indium segregated at the Ru(0001)∥O-terminated α-quartz SiO₂(0001) coincidence interface, areal solute density 1/0.82 nm⁻², commensurate 13:4 surface cells, θ = 13.9°, ε(SiO₂) = -0.9%, -0.9%
functional: r2SCAN meta-GGA
remark: this method missed its lab check; an idealized interface, with no sites tried inside the SiO2; the fracture surfaces are metastable; the bare oxygen-rich face may have a lower form
Rice-Wang change in work of separation per solute atom, solute on the Ru fracture surface (negative if embrittling): -0.65 eV
work of separation with solute minus that without, per area (solute on the Ru side of the fracture): -0.13 J m⁻²